Calculated properties

DFT-r2SCAN predicts that Hf2 Pd9 Pt3 Sc2 (C2/m, #12) has a density of states N(E) averaged over approximately EF ± 0.4 eV of 0.463 states/eV per atom and an E − E(I4/mmm ordering) of 0.232 meV per atom.

rVV10 predicts that ZrNbSe3Te (Pm) (-1.5% biaxial strain in the (001) plane) has a density of states N(E) averaged over approximately EF ± 0.4 eV of 0.528 states/eV per atom, a strain energy per atom of 4.361 meV per atom and an average of the two in-plane principal stresses (tension taken as positive) of -1.911 GPa.

DFT-HSE06 predicts that Al7 Ni5 (Pmm2, #25) has a density of states N(E) averaged over approximately EF ± 0.4 eV of 0.332 states/eV per atom.

DFT-HSE06 gives Ge1 Hf1 Ru1 (Ima2, #46) a density of states N(E) averaged over approximately EF ± 0.4 eV of 0.253 states/eV per atom.